Computed values

compound	space group	system	theory	computed bandgap [eV]
Ti2Cr	Cmcm	-1.5% biaxial strain in the (001) plane	HSE06	0.00